First-principles data

With r2SCAN, we obtain for Ti2CrMnO8 (Cm, No. 8) a mean nearest-neighbour (NN) distance of chromium for a coordination number of 5 of 1.869 Å and a mean nearest-neighbour (NN) distance of titanium for a coordination number of 5 of 1.936 Å.